Computed values

Hf2ZrNbO8 in Pmm2, +2.4% uniaxial strain along [001] by MACE-MPA-0 (machine-learned potential) → E_strain 5.328 meV/atom, uniaxial stress (tension positive) 5.993 GPa
In4PAsSb2 in P3m1, -2.25% biaxial strain in the (0001) plane by RPBE → E_strain 9.494 meV/atom, average in-plane stress (tensile positive) -2.062 GPa
GeSiC2 in R3m, -1% biaxial strain in the (11-20) plane by GGA-PBEsol → E_strain 3.654 meV/atom, average in-plane stress (tensile positive) -5.241 GPa
FePTe3, isolated sheet, in-plane uniaxial ε = +1%, ⊥ shortest lattice translation by PET-MAD-S 1.6 (machine-learned potential) → E_strain 0.736 meV/atom, uniaxial membrane stress (negative in compression) 0.639 N/m
TiO2 in Pnma, +0.75% [100]/[001] shear strain by PET-OMat-S (machine-learned potential) → E_strain 0.083 meV/atom, shear stress 0.164 GPa
Ti2PbSrO6 in Fm-3m, (001) biaxial strain, ε = +2% by MACE-MPA-0 (machine-learned potential) → E_strain 9.272 meV/atom, average in-plane stress (tensile positive) 5.782 GPa
ordered InP0.6Sb0.4 in Cm, (001) biaxial strain, ε = +1.2% by MACE-MPA-0 (machine-learned potential) → E_strain 1.959 meV/atom, average in-plane stress (tensile positive) 0.861 GPa
hcp Co, (0001) biaxial strain, ε = +1.6% by MEAM (force field) → E_strain 6.263 meV/atom, average in-plane stress (tensile positive) 5.482 GPa
scheelite-type WCaO4, (001) biaxial strain, ε = -1% by PET-OMat-S (machine-learned potential) → E_strain 1.418 meV/atom, average in-plane stress (tensile positive) -1.718 GPa
layered perovskite RuSr2O4, -4.5% (001) biaxial strain, out-of-plane dimension fixed by CHGNet 0.3.0 (machine-learned potential) → E_strain 65.64 meV/atom, average in-plane stress (tensile positive) -19.46 GPa
4H-Ge in P63/mmc, +2.4% biaxial strain in the (0001) plane by GGA-PBE (remark: doubtful) → E_strain 11.36 meV/atom
ordered GeS0.5Te0.5 in Cm, -3% (100) biaxial strain, out-of-plane dimension fixed by GGA-PBEsol → E_strain 18.10 meV/atom, average in-plane stress (tensile positive) -4.533 GPa
Ti3Nb2N5 in R-3m, -3.6% biaxial strain in the (10-10) plane, other dimensions held by PET-MAD-S 1.6 (machine-learned potential) → E_strain 52.95 meV/atom, average in-plane stress (tensile positive) -25.81 GPa
FePtPdNi in Pmmm, +2.4% biaxial strain in the (010) plane, other dimensions held by PET-OMat-S (machine-learned potential) → E_strain 17.80 meV/atom, average in-plane stress (tensile positive) 8.436 GPa
W4Ti in Fmmm, (001) biaxial strain, ε = +1.6% by EAM (force field) → E_strain 11.94 meV/atom, average in-plane stress (tensile positive) 7.145 GPa
zinc-blende BiGa, uniaxial strain ∥ [001]: +1.6%, transverse dimensions constant by PET-OMat-S (machine-learned potential) → E_strain 1.554 meV/atom, uniaxial stress (tension positive) 0.865 GPa
AgZr2 in I4/mmm, uniaxially strained by -1% along [100] by MACE-MPA-0 (machine-learned potential) → E_strain 0.456 meV/atom, uniaxial stress (tension positive) -0.678 GPa
Co2ZrSi2 in I4/mmm, +1.5% biaxial strain in the (001) plane by r²SCAN (remark: doubtful: it includes the strain energy of another functional's geometry) → E_strain 3.301 meV/atom
Al2InScN4 in P2/m, +3.6% [001]/[010] shear strain by GGA-PBEsol → E_strain 6.952 meV/atom, shear stress 6.128 GPa
WTaN2 in Cm, +1.6% (001) biaxial strain, out-of-plane dimension fixed by MACE-MPA-0 (machine-learned potential) → E_strain 9.244 meV/atom, average in-plane stress (tensile positive) 7.391 GPa
ordered Hg0.5Zn0.5Te in R3m, (0001) biaxial strain, ε = +2% by PET-OMAD-S (machine-learned potential) → E_strain 5.764 meV/atom, average in-plane stress (tensile positive) 1.472 GPa
ordered Mg0.75Zn0.25S in C2/m, (010) biaxial strain, ε = -1.2% by PET-OMat-S (machine-learned potential) → E_strain 2.620 meV/atom, average in-plane stress (tensile positive) -1.987 GPa
Al3NiRu in I4mm, +2% (110) biaxial strain, out-of-plane dimension fixed by SevenNet-l3i5 (machine-learned potential) → E_strain 10.43 meV/atom, average in-plane stress (tensile positive) 6.017 GPa
ordered Ge0.25Si0.75 in P3m1, uniaxially strained by -0.8% along [0001] by GGA-PBE → E_strain 0.796 meV/atom, uniaxial stress (tension positive) -1.488 GPa
Ga5InP5As in P3m1, uniaxially strained by -1% along [0001] by GFN1-xTB (tight binding) → E_strain 0.827 meV/atom, uniaxial stress (tension positive) -1.088 GPa
FeKTe2 in C2/c, (010) biaxial strain, ε = +3% by GGA-PBEsol (remark: doubtful: it includes the strain energy of another functional's geometry) → E_strain 16.95 meV/atom
ZB GaAs, (110) biaxial strain, ε = -0.75% by GFN1-xTB (tight binding) → E_strain 0.917 meV/atom, average in-plane stress (tensile positive) -0.817 GPa
MgZnO2 in P3m1, -0.5% uniaxial strain along [1-100] by RPBE → E_strain 0.135 meV/atom, uniaxial stress (tension positive) -0.603 GPa
WHfN2 in P-6m2, (10-10) biaxial strain, ε = +2% by SevenNet-l3i5 (machine-learned potential) → E_strain 14.20 meV/atom, average in-plane stress (tensile positive) 10.56 GPa
In3Ag7 in P3m1, (0001) biaxial strain, ε = -0.75% by DFT-LDA (remark: doubtful) → E_strain 1.030 meV/atom
Cu2CsCl3 in Cmcm, +4.5% (001) biaxial strain, out-of-plane dimension fixed by SevenNet-l3i5 (machine-learned potential) → E_strain 7.003 meV/atom, average in-plane stress (tensile positive) 0.775 GPa
fluorite-type NiSi2, (001) biaxial strain, ε = +1.2% by GFN1-xTB (tight binding) → E_strain 0.064 meV/atom, average in-plane stress (tensile positive) 0.098 GPa